[LAK on r2SCAN geometries] InGaZnO4 in a low-density amorphous state at 4.75 g/cm³, Zn atom (bonded to 4 O at 1.93 to 2.08 Å), defect-free, melt-quenched sample 1 (remark: such values missed their lab check; a learned potential made the glass): C_Q (e²qQ/h) of ⁶⁷Zn = 23.1 MHz